DFT results

compound  space group  system  functional  result
rutile SnO2  P42/mnm  In on Sn's site next to Nb on Sn's site, charge +1, spin 1/2, about Cs symmetry  DD-PBE0 on HSE06 geometries  net spin on all the In atoms -0.01 electrons; net spin on all the Nb atoms 0.00 electrons; net spin on all the O atoms 1.02 electrons; net spin on all the Sn atoms -0.01 electrons
bixbyite In2O3  Ia-3  Ir on In's site, charge +2, spin 1, on the In site with 6 O at a mean 2.18 Å, about Ci symmetry  DD-PBE0 on HSE06 geometries  net spin on all the In atoms 0.04 electrons; net spin on all the Ir atoms 1.25 electrons; net spin on all the O atoms 0.71 electrons